{"compound": "rhombohedral LN", "space_group": "R3c", "system": "Br incorporated on the O sublattice (BrO)", "method": "r2SCAN", "nearest-neighbour Br–Li distance, charge state 0 [Å]": 2.27, "Δr(Br) from the lattice site, q = 0 [Å]": 0.35}